Within r2SCAN meta-GGA, monoclinic Pd$_2$Ca$_3$As$_4$ (C2/m) is found to have a density of states within about 0.2 eV of the Fermi level of 0.318 states/eV per atom.
Within rVV10, trigonal V$_2$Mo$_2$S$_3$Te$_5$ (P3m1) is found to have a density of states within about 0.4 eV of the Fermi level of 0.367 states/eV per atom, a spin polarisation near the Fermi level of -17.04 % and a largest spin moment on one atom of 0.897 μB.
Neutral antisite Ni on the Co sublattice (NiCo) in tetragonal Al$_4$Ni$_2$CoRu (P4/mmm) (32-atom supercell, referenced to the pure elements) was studied in DFT (PBEsol), where its formation energy equals -0.13 eV.
Within r2SCAN meta-GGA, a (11-20)-oriented surface of rhombohedral Mo$_2$VC$_2$ (R-3m) (t$_{film}$ = 8.9 Å) is found to have a work function of 4.08 eV.
Li substituting for Pd in Fe2RhPd (P4/mmm) (1 in 8) was studied in r2SCAN meta-GGA (remark: doubtful: it includes the strain energy of another functional's geometry), where its substitution energy equals 0.93 eV.
Pd substituting for Au (next to 2 Au and 8 Cu) in Au5Cu4Al (P4/mmm) (1 in 20) was studied in DFT (PBEsol), where its substitution energy equals -0.20 eV.
I substituting for Te (next to 2 Pb and 4 Sn) in PbSnSTe (P1) (1 in 8) was studied in r2SCAN meta-GGA (remark: doubtful: it includes the strain energy of another functional's geometry), where its substitution energy equals 0.31 eV.
Re on the Mo site (ReMo) (site 1 of 3) in trigonal Mo$_3$WS$_6$Te$_2$ (P3m1) (site fraction 1/9) was studied in HSE06 hybrid DFT (remark: doubtful: it includes the strain energy of another functional's geometry), where its substitution energy equals 1.72 eV.
A (100)-oriented surface of tetragonal TaZr$_4$C$_4$ (I4/m) (t$_{film}$ = 3.6 Å) was studied in HISS, where its work function equals 2.97 eV.
Within DFT (PBEsol), trigonal Al$_6$Cu$_3$Ni (P3m1) is found to have a volume of 14.2 Å³/atom.
A 2D form of monoclinic Mo$_2$S$_3$Te (P2/m) (layer count 2) was studied in HSE06+D3, where its ionization energy equals 4.82 eV.
Within DFT-LDA, TlSe-type InTlTe$_2$ is found to have a calculated gap between filled and empty levels of 0.053 eV.